SevenNet-l3i5 (machine-learned potential) gives Be$_{4}$ZnSe$_{5}$ in No. 119 an elastic constant C44 of 50.26 GPa, a Poisson's ratio (Hill average) of 0.274, a longitudinal speed of sound in a polycrystal of 5.320 km/s, a transverse speed of sound in a polycrystal of 2.966 km/s and an elastic Debye temperature of 370.9 K.

SevenNet-l3i5 (machine-learned potential) predicts that VSiO$_{2}$ in No. 166 has an elastic constant C44 of 74.27 GPa, a Poisson's ratio (Hill average) of 0.308, a longitudinal speed of sound in a polycrystal of 10.73 km/s, a transverse speed of sound in a polycrystal of 5.654 km/s and an elastic Debye temperature of 879.6 K.

PET-OMAD-S (machine-learned potential) gives Na$_{3}$BiS$_{4}$ in No. 121 an elastic constant C44 of 8.28 GPa, a Poisson's ratio (Hill average) of 0.387, a longitudinal speed of sound in a polycrystal of 3.264 km/s, a transverse speed of sound in a polycrystal of 1.399 km/s and an elastic Debye temperature of 152.3 K.

PET-OMat-S (machine-learned potential) gives VW$_{2}$TiSi$_{8}$ in No. 123 an elastic constant C44 of 168.6 GPa, a Poisson's ratio (Hill average) of 0.208, a longitudinal speed of sound in a polycrystal of 7.056 km/s, a transverse speed of sound in a polycrystal of 4.287 km/s and an elastic Debye temperature of 590.7 K.

MACE-MPA-0 (machine-learned potential) predicts that LaLuCu$_{2}$O$_{2}$Te$_{2}$ in No. 99 has an elastic constant C44 of 3.59 GPa and a Poisson's ratio (Hill average) of 0.395.

PET-MAD-S 1.6 (machine-learned potential) gives NbSiSb in No. 129 an elastic constant C44 of 111.0 GPa, a Poisson's ratio (Hill average) of 0.191, a longitudinal speed of sound in a polycrystal of 5.859 km/s, a transverse speed of sound in a polycrystal of 3.620 km/s and an elastic Debye temperature of 451.1 K.

MACE-MPA-0 (machine-learned potential) predicts that CaNb$_{2}$Ir$_{2}$ in No. 139 has an elastic constant C44 of 42.33 GPa, a Poisson's ratio (Hill average) of 0.344, a longitudinal speed of sound in a polycrystal of 4.403 km/s, a transverse speed of sound in a polycrystal of 2.148 km/s and an elastic Debye temperature of 261.4 K.

PET-OMAD-S (machine-learned potential) gives V2AuC in R3m an elastic constant C44 of 71.16 GPa, a Poisson's ratio (Hill average) of 0.331, a longitudinal speed of sound in a polycrystal of 5.281 km/s, a transverse speed of sound in a polycrystal of 2.654 km/s and an elastic Debye temperature of 386.1 K.

PET-OMAD-S (machine-learned potential) predicts that hafnon (HfSiO$_{4}$) has an elastic constant C44 of 108.9 GPa, a Poisson's ratio (Hill average) of 0.292, a longitudinal speed of sound in a polycrystal of 7.236 km/s, a transverse speed of sound in a polycrystal of 3.924 km/s and an elastic Debye temperature of 591.3 K.

SevenNet-0 (machine-learned potential) predicts that GaGeO3 in P-31m has an elastic constant C44 of 21.46 GPa, a Poisson's ratio (Hill average) of 0.332, a longitudinal speed of sound in a polycrystal of 5.737 km/s, a transverse speed of sound in a polycrystal of 2.875 km/s and an elastic Debye temperature of 407.3 K.

MACE-MPA-0 (machine-learned potential) gives ScCuIn in No. 194 an elastic constant C44 of 37.34 GPa, a Poisson's ratio (Hill average) of 0.264, a longitudinal speed of sound in a polycrystal of 4.476 km/s, a transverse speed of sound in a polycrystal of 2.534 km/s and an elastic Debye temperature of 314.6 K.

PET-MAD-S 1.6 (machine-learned potential) predicts that CsTlPb$_{2}$Cl$_{6}$ in No. 146 has an elastic constant C44 of 6.93 GPa, a Poisson's ratio (Hill average) of 0.384, a longitudinal speed of sound in a polycrystal of 2.438 km/s, a transverse speed of sound in a polycrystal of 1.058 km/s and an elastic Debye temperature of 108.8 K.

PET-OMAD-S (machine-learned potential) predicts that Nb$_{5}$MoSn$_{2}$ in No. 115 has an elastic constant C44 of 51.24 GPa, a Poisson's ratio (Hill average) of 0.333, a longitudinal speed of sound in a polycrystal of 5.149 km/s, a transverse speed of sound in a polycrystal of 2.576 km/s and an elastic Debye temperature of 329.4 K.

PET-OMat-S (machine-learned potential) predicts that CaPd$_{2}$Zn$_{2}$ in No. 139 has an elastic constant C44 of 20.43 GPa, a Poisson's ratio (Hill average) of 0.397, a longitudinal speed of sound in a polycrystal of 3.809 km/s, a transverse speed of sound in a polycrystal of 1.574 km/s and an elastic Debye temperature of 197.9 K.

PET-MAD-S 1.6 (machine-learned potential) gives BaYZn in No. 123 an elastic constant C44 of 18.34 GPa, a Poisson's ratio (Hill average) of 0.243, a longitudinal speed of sound in a polycrystal of 3.324 km/s, a transverse speed of sound in a polycrystal of 1.936 km/s and an elastic Debye temperature of 199.4 K.

GGA-PBEsol gives ordered Cd$_{0.5}$Hg$_{0.5}$Se$_{0.25}$Te$_{0.75}$ in No. 156 an elastic constant C44 of 11.15 GPa, a Poisson's ratio (Hill average) of 0.360, a longitudinal speed of sound in a polycrystal of 2.970 km/s, a transverse speed of sound in a polycrystal of 1.388 km/s and an elastic Debye temperature of 145.2 K.